According to r²SCAN+rVV10, a surface Zr atom (bonded to 6 O, and to Cl of the adsorbate; 1.6 Å below the adsorbate-free surface's top heavy atom; one of 2 alike) beside the adsorbed product of the step O-H* + TiCl4 → O-TiCl3* + HCl on ZrO₂(1̄11) (monoclinic, hydroxylated, bridging OH at 4.5 nm⁻²) (coverage = 0.75/nm2) (remark: the product may have lower forms) has a shortest bond length Zr-O of 2.04 Å, a longest bond length Zr-O of 2.30 Å and a bond length Zr-Cl (to the adsorbate) of 2.76 Å.